Computed values

the rubidium copper sulfide RbCu3S2 (C2/m, monoclinic) was studied in hybrid DFT (HSE06), where its ⟨dNN⟩ (Rb site, 20-fold coordination) equals 3.732 Å.